DFT results

According to RPBE at r²SCAN's lattice, a complex of a P-on-In antisite and Se replacing P in zinc-blende InP in F-43m (defect charge +1, point group C3v) has a mean distance from P to 3 P neighbours (for the defect's P, 64-site cell, one k-point) of 2.272 Å.